Simulation summary

Task: estimate the a mean-field microkinetic model on optB88-vdW//rev-vdW-DF2 (worse than guessing on published processes) result for thermal-mode ALD of TaSi₂, step 1 Ta(CH₃)₃Cl₂, step 2 SiHCl₃, step 3 H₂, on the Si-terminated TaSi₂(101̄2) growth surface (doses: 10 Pa for 2 s then 100 Pa for 10 s then 100 Pa for 10 s, with 5 s purges) (remark: this model missed its lab check; the model has no sink for the precursor's carbon, so any that stays limits growth; some by-products' volatility is assumed; saturation is unsure, as dense layers rebuild the surface; no growth of TaSi2, with solid C favoured; that may be false, as this functional puts deposition too far uphill; not yet steady).
Answer: net Si growth per cycle (100 °C) -0.0058 atoms/nm² and net Ta growth per cycle (100 °C) 0.00 atoms/nm²

Task: estimate the a mean-field microkinetic model on optB88-vdW//rev-vdW-DF2 (worse than guessing on published processes) result for the W((CH₃)₃CN)2(N(CH₃)₂)2/SiH₃CH₃ thermal ALD process for WSi₂ on the Si-terminated (112) surface of tetragonal WSi₂ (doses: 10 Pa for 2 s then 100 Pa for 10 s, with 5 s purges) (remark: this model missed its lab check; growth from the precursor alone may be false; the model has no sink for the precursor's carbon, so any that stays limits growth; saturation is unsure, as dense layers rebuild the surface; no growth of WSi2, with solid Si3N4 favoured; that may be false, as this functional puts deposition too far uphill).
Answer: net Si growth per cycle (100 °C) 0.00 atoms/nm², net W growth per cycle (100 °C) 0.00 atoms/nm², net Si growth per cycle (200 °C) 0.00 atoms/nm², net W growth per cycle (200 °C) 0.00 atoms/nm², net Si growth per cycle (400 °C) 0.00 atoms/nm² and net W growth per cycle (400 °C) 0.00 atoms/nm²

Q: What does a mean-field microkinetic model on rev-vdW-DF2 (worse than guessing on published processes) give for TiSi₂ growth on the Si-terminated (111) surface of C54-phase TiSi₂ by thermal ALD with Ti(CH₃CH(CH₃)O)4 first and SiH₃CH₃ second (doses: 10 Pa for 2 s then 100 Pa for 10 s, with 5 s purges) (remark: this model missed its lab check; the model has no sink for the precursor's carbon, so any that stays limits growth; saturation is unsure, as dense layers rebuild the surface; no growth of TiSi2, with solid C favoured; that may be false, as this functional puts deposition too far uphill)?
A: The net Si growth per cycle (100 °C) is 0.00 atoms/nm², the net Ti growth per cycle (100 °C) is 0.00 atoms/nm², the net Si growth per cycle (200 °C) is 0.00 atoms/nm², the net Ti growth per cycle (200 °C) is 0.00 atoms/nm², the net Si growth per cycle (300 °C) is 0.00 atoms/nm² and the net Ti growth per cycle (300 °C) is 0.00 atoms/nm².

Task: estimate the a mean-field microkinetic model on rev-vdW-DF2 (worse than guessing on published processes) result for thermal ALD of TiSi with TiBr₄ precursor followed by SiH₃Cl co-reactant on TiSi(210) (Si termination, cell with b < c < a) (doses: 10 Pa for 2 s then 100 Pa for 10 s, with 5 s purges) (remark: this model missed its lab check; no growth of TiSi; that may be false, as this functional puts deposition too far uphill).
Answer: net Si growth per cycle (100 °C) 0.00 atoms/nm², net Ti growth per cycle (100 °C) 0.00 atoms/nm², net Si growth per cycle (200 °C) 0.00 atoms/nm², net Ti growth per cycle (200 °C) 0.00 atoms/nm², net Si growth per cycle (300 °C) 0.00 atoms/nm² and net Ti growth per cycle (300 °C) 0.00 atoms/nm²